{"compound": "Zr₂NbBi", "space_group": "P4/mmm", "system": "(110) face, 12.9 Å film", "method": "r²SCAN+SOC", "theoretical bandgap energy [eV]": 0.00}
{"compound": "Sn2GeSe4", "space_group": "C2/m", "method": "hybrid DFT (HSE06)", "theoretical bandgap energy [eV]": 0.00}
{"compound": "SbP", "space_group": "P-1", "system": "sheet, 2 layers", "method": "DFT-LDA", "theoretical bandgap energy [eV]": 0.00}
{"compound": "Ta₂W₄Mo", "space_group": "Cm", "system": "(010) face, 9.0 Å film", "method": "hybrid DFT (HSE06)", "theoretical bandgap energy [eV]": 0.00}
{"compound": "MgZrZn₂", "system": "slab cut parallel to the (110) plane, about 12 Å thick", "method": "HSE12s", "theoretical bandgap energy [eV]": 0.00}
{"compound": "WRh₂Cu", "space_group": "I4/mmm", "method": "DFT (PBEsol)", "theoretical bandgap energy [eV]": 0.00}
{"compound": "Al5P4As", "space_group": "Cm", "method": "hybrid DFT (HSE06)", "theoretical bandgap energy [eV]": 2.16}
{"compound": "PrLiIn₅", "space_group": "P4/mmm", "method": "HSE12s", "theoretical bandgap energy [eV]": 0.00}
{"compound": "Ca₃AuIn₃Ge₂", "space_group": "P-62m", "system": "(10-10) face, 19.0 Å film", "method": "hybrid DFT (HSE06)", "theoretical bandgap energy [eV]": 0.00}
{"compound": "ZrV₆MnFe", "space_group": "Cm", "method": "hybrid DFT (HSE06)", "theoretical bandgap energy [eV]": 0.00}
{"compound": "Ba3Ca", "system": "(110) film, about 14 Å thick, with Eu for the outermost Ba", "method": "hybrid DFT (HSE06)", "theoretical bandgap energy [eV]": 0.00}
{"compound": "TiNb3Al12", "space_group": "Im-3m", "method": "DFT-LDA", "theoretical bandgap energy [eV]": 0.00}
{"compound": "Cs₂UI₆", "space_group": "P-3m1", "system": "(10-10) face, 7.1 Å film", "method": "DFT (r2SCAN)", "remark": "doubtful", "theoretical bandgap energy [eV]": 0.98}
{"compound": "Ca₃Ag₂Zn", "space_group": "P4/mmm", "system": "(101) face, 10.3 Å film", "method": "hybrid DFT (HSE06)", "theoretical bandgap energy [eV]": 0.00}
{"compound": "L12 zirconium trialuminide", "space_group": "Pm-3m", "system": "(111) face, 4.7 Å film", "method": "DFT-LDA", "theoretical bandgap energy [eV]": 0.00, "observed": "bulk ZrAl3 (tetragonal, I4/mmm): band gap = 0 eV (a metal, no gap)"}
{"compound": "Mg₂ZnN₂", "space_group": "C2/m", "system": "(100) face, 9.3 Å film", "method": "HISS", "theoretical bandgap energy [eV]": 2.43}